{"compound": "alpha-quartz SiO2", "space_group": "P3221", "system": "interstitial F next to interstitial H, charge +1, spin 1/2, about C1 symmetry, nucleus: Si with 4 O at 1.59 to 1.69 Å, 1.69 Å from the atom with the most spin", "method": "DD-PBE0 on HSE06 geometries", "remark": "HSE06, which gave the structure, may spread the hole too far; the isotropic part lacks core polarization", "²⁹Si isotropic hyperfine coupling constant [MHz]": 26.4, "²⁹Si dipolar hyperfine coupling T (A∥ = a_iso + 2T) [MHz]": -0.73}